Calculated properties

formula & symmetry & theory & result \\
\hline
PbGaBr3 & R3c & r2SCAN & magnetization M 0.0 μB per atom \\
ReSi$_{2}$W$_{2}$ & P4/mbm & PET-OMAD, Reuss's bound at 300 K (on a structure that the potential relaxed and DFT didn't) & MLIP-predicted bulk modulus (Reuss average) at 300 K 261 GPa \\